| Formula | Space group | Case | Functional | Surface energy per unit area [J/m²] |
|---|---|---|---|---|
| ZnCu | P2<sub>1</sub>3, #198 | (111) face | DFT-r2SCAN | 1.34 |